When trigonal In₄P₃As (P3m1, trigonal) is calculated with DFT-PBEsol, the formation energy from the elements is -0.19 eV/atom. We ran DFT-PBEsol on tetragonal MgCu₂GeTe₄ (I4̄2m, tetragonal) (at 6 gigapascals) and found that its calculated electronic band gap is 0.19 eV. When TiV5Al2C4 (P3m1) is calculated with DFT-r2SCAN, the ρ(300 K) is 24.8 uOhm cm. When FrCs3Br4Cl4 (Amm2) is calculated with DFT-PBEsol, the formation energy from the elements is -1.46 eV/atom. When trigonal Ta₂Nb₃TiC₆ (P3m1, trigonal) is calculated with MACE-MPA-0 (machine-learned potential), the arithmetic mean of the Voigt and Reuss shear moduli is 195.2 GPa, the Young's modulus (Voigt–Reuss–Hill average) is 489.6 GPa, the C11 is 577.1 GPa, the C12 is 189.7 GPa, the C13 is 224.8 GPa and the C33 is 554.1 GPa. When spinel Hf₃N₄ is calculated with DFT-r2SCAN, the static relative permittivity is 51.2. Experiment gives Hf3N4 (amorphous) a static permittivity of 30 (film, grown by atomic layer deposition). When hexagonal ScAl₃B₈ (P6/mmm, hexagonal) is calculated with SCAN (remark: doubtful: it includes the strain energy of another functional's geometry), the mixing energy relative to ScB₂ and AlB₂ in the P6/mmm structure is 8.243 meV atom⁻¹. When SrCdBiF (P4/nmm) (+1% uniaxial strain along [110]) is calculated with DFT-r2SCAN, the lowest zone-center optical phonon frequency (negative if imaginary) is 41.24 cm-1.